Computed values

We ran r²SCAN on the Y-Zr-Al compound YZr3Al8 (space group P3m1, no. 156) and found that its E_f is -0.6 eV atom⁻¹. When the Co-Ga-Al compound Co3GaAl2 (space group P4/mmm, no. 123) is calculated with MACE-MPA-0 (machine-learned potential), the second-order elastic constant C44 is 128.9 GPa, the Voigt-Reuss-Hill Poisson ratio ν_VRH is 0.266, the polycrystalline longitudinal elastic wave velocity vl is 6.747 km/s, the transverse acoustic velocity vT in polycrystalline form is 3.809 km/s and the elastic-constant Debye temperature TD is 555.6 K. When S6SbScZn2 (space group R3, no. 146) is calculated with HSE12, the calculated Eg is 1.6 eV. When Li3PO4 (lithium phosphate) (space group I-42m, no. 121) is calculated with GAM, the Hill shear modulus is 43.93 GPa, the Young's modulus E in the Hill approximation is 109.0 GPa, the second-order elastic constant C11 is 116.6 GPa, the second-order elastic constant C12 is 38.22 GPa and the second-order elastic constant C13 is 54.83 GPa. We ran PBE0+SOC on the rubidium indium iodide RbIn4I5 (space group I4/m, no. 87) ((001) in-plane biaxial strain of +0.75%) (remark: without LO-TO splitting) and found that its top zone-centre optical mode is 99 cm⁻¹. We ran r²SCAN on LuNbO4 (lutetium niobate) (space group Cmc21, no. 36) and found that its calculated min. direct gap is 3.649 eV. We ran GGA-PBEsol on Au2HgGeTe4 (space group I-42m) (+1% uniaxial strain along [100], other dimensions held) (remark: without LO-TO splitting) and found that its top zone-centre optical mode is 198 cm⁻¹. We ran HSE on the Zr-Ti-Pd compound ZrTiPd (space group P4/nmm, no. 129) and found that its E_f is -0.5 eV atom⁻¹. We ran r²SCAN on the hafnium molybdenum germanide HfMoGe (space group Pnma, no. 62) ((010) in-plane biaxial strain of +1%) and found that its cell volume per atom is 17 Å^3/atom. We ran r²SCAN on CN5Ta4Ti2 (space group P3m1, no. 156) and found that its E_f is -1.2 eV atom⁻¹. When the zinc indium tin nitride ZnIn2SnN4 (space group I-4, no. 82) (sheared by +2.25% between the [100] and [001] axes) is calculated with r²SCANh, the calculated Eg is 0.7 eV. We ran PET-OMAD-S (machine-learned potential) on the tantalum vanadium boride Ta2VB4 (space group Immm, no. 71) (remark: without LO-TO splitting) and found that its top zone-centre optical mode is 926 cm⁻¹. We ran GGA-PBEsol on Ge8S3SeTe4 (space group R-3m, no. 166) and found that its E_f is -0.2 eV atom⁻¹. When the vanadium platinum carbide V2PtC (space group R3m, no. 160) is calculated with r²SCAN, the cell volume per atom is 12 Å^3/atom. We ran HLE17 on AtO2V (space group Cmcm, no. 63) (same cell size and shape as TaO2At) and found that its density of states N(E) averaged over approximately EF ± 0.2 eV is 0.555 states/eV per atom. When BaZnO2 (barium zincate) (space group Cmcm, no. 63) (P = 15 GPa) is calculated with PBE0-1/3, the calculated Eg is 5.8 eV. When the magnesium cadmium zinc selenide MgCd2ZnSe4 (space group Amm2, no. 38) is calculated with GGA-PBEsol, the direction-averaged hole mass mh (harmonic mean) is 0.234 m_0, the Hill shear modulus is 17.54 GPa, the Young's modulus E in the Hill approximation is 47.40 GPa, the Voigt-Reuss-Hill Poisson ratio ν_VRH is 0.352 and the polycrystalline longitudinal elastic wave velocity vl is 3.908 km/s. We ran r²SCAN on the lanthanum copper antimonide LaCuSb (space group P-6m2, no. 187) and found that its E_f is -0.9 eV atom⁻¹. We ran GGA-PBEsol on the Ba-Au compound Ba2Au (space group I4/mmm, no. 139) and found that its density of states N(E) averaged over approximately EF ± 0.2 eV is 0.813 states/eV per atom and its avg. Fermi velocity vF is 4.247 10⁵ m/s. We ran HSE on the V-Cr-W compound VCr3W2 (space group Amm2, no. 38) (remark: doubtful: the reference from which the result counts may be unsound) and found that its E_f is 0.5 eV atom⁻¹. When Rb4IBr3F4 (space group Amm2) is calculated with rSCAN (remark: doubtful: it includes the strain energy of another functional's geometry), the formation energy referenced to the I4/mmm phases of RbBrF and RbIF is -4.861 meV/atom. When the thallium scandium fluoride TlScF6 (space group R-3, no. 148) (uniaxially strained by +2.4% along [0001]) is calculated with r²SCAN, the E_strain is 0.888 meV/atom and the tension-positive uniaxial stress is 0.838 GPa. When BrCl3N4Th4 (space group I4mm, no. 107) is calculated with HSE, the calculated min. direct gap is 3.965 eV. When the strontium palladium silicide SrPdSi3 (space group I4mm, no. 107) is calculated with rev-vdW-DF2, the cell volume per atom is 19 Å^3/atom.